First-principles data

We ran HSE06 on r2SCAN geometries on an In atom (bonded to 6 O; 3.02 Å from the defect) at interstitial H (charge -1; as H on metal; nearest metals In at 1.8 Å, In at 1.9 Å, In at 2.9 Å, In at 3.0 Å and Ga at 3.7 Å) in amorphous In-Ga-O with In:Ga = 2:1 (remark: such values missed their lab check, which had only other elements; a learned potential made the glass; usually not the lowest form at this charge) and found that its nuclear quadrupole interaction constant C_Q(¹¹⁵In) is 183 MHz. We ran LAK on r2SCAN geometries on an In atom (bonded to 5 O at 2.10 to 2.24 Å) in amorphous In-Ga-O with In:Ga = 3:1 (quenched, defect-free, sample ID 7) (remark: such values missed their lab check, which had only other elements; a learned potential made the glass; the sign means little, as η is near 1) and found that its nuclear quadrupole interaction constant C_Q(¹¹⁵In) is -235 MHz. We ran LAK on r2SCAN geometries on an In atom (bonded to 5 O at 2.08 to 2.15 Å) in amorphous In-Zn-O with In:Zn = 2:1 (quenched, defect-free, sample ID 7) (remark: such values missed their lab check, which had only other elements; a learned potential made the glass) and found that its nuclear quadrupole interaction constant C_Q(¹¹⁵In) is 204 MHz. When an In atom (bonded to 5 O; to 6 O without the defect; 3.04 Å from the defect) at interstitial H (charge +1; as a hydroxyl; nearest metals Zn at 2.4 Å, In at 2.6 Å, In at 2.7 Å, In at 2.8 Å and Zn at 2.8 Å) in amorphous In-Zn-O with In:Zn = 5:1 is calculated with r²SCAN (remark: such values missed their lab check, which had only other elements; a learned potential made the glass), the nuclear quadrupole interaction constant C_Q(¹¹⁵In) is 250 MHz and the EFG tensor asymmetry is 0.50.